DFT results

Calculations on Ba2SrLu4O9 (R32) with HSE06 yield an E$_{mix}$ (ref. Ba$_{3}$Lu$_{4}$O$_{9}$ and Sr$_{3}$Lu$_{4}$O$_{9}$, both R32) of 13.55 meV/atom.